DFT results

chalcopyrite silver indium telluride by r2SCAN+rVV10 -> lattice thermal conductivity along the most conductive direction at 300 K (BTE, r2SCAN) 1.67 W/(m·K)
RuAsTe (space group P2_1/c) by phonons at Γ and the response to a field (r2SCAN+rVV10) -> static dielectric constant used in AMSET 25.4, effective PO phonon energy ħω_PO 33 meV
BeGeP2 (space group I-42d) by r2SCAN -> optical permittivity ε_opt 9.57, lowest optical phonon frequency ω_opt(Γ) 145 cm^-1, highest Γ-point phonon frequency including LO–TO splitting 614 cm^-1, largest principal static dielectric constant 10.91
Sr2Ti3O8 (space group C2/m) by HSE06, of the electrons alone, at long wavelengths -> Δn 0.245, real part of the refractive index 2.002